Ag1 Cl5 Na4 (11-20) surface (R-3m, #166), film thickness 7.9 Å by BLYP (remark: doubtful: it includes the strain energy of another functional's geometry) -> specific surface energy 0.25 J/m2
ordered InSe0.5S0.5 (100) surface (Pmn2_1, #31), film thickness 10.1 Å by HSE06 hybrid DFT -> specific surface energy 0.51 J/m2
Y6SbTe3S2 (C2/m), (010) surface, 12.3 Å film by r2SCAN meta-GGA -> specific surface energy 0.96 J/m2
Ga1 I5 Rb4 (110) surface (I4, #79), film thickness 15.9 Å by SevenNet-0+D3(BJ) (machine-learned potential) -> specific surface energy 0.18 J/m2
orthorhombic calcium metagermanate perovskite (100) surface, film thickness 10.6 Å by r2SCAN meta-GGA -> specific surface energy 1.33 J/m2
hcp Ru (P63/mmc), (10-11) surface, 6.1 Å film by r2SCAN meta-GGA -> specific surface energy 3.22 J/m2
Co1 Cu1 Ni4 (101) surface (P4/mmm, #123), film thickness 7.2 Å by SevenNet-l3i5 (machine-learned potential) -> specific surface energy 2.25 J/m2
half-Heusler TiIrAs (110) surface, film thickness 4.2 Å by HISS+SOC (remark: doubtful: it includes the strain energy of another functional's geometry) -> specific surface energy 2.03 J/m2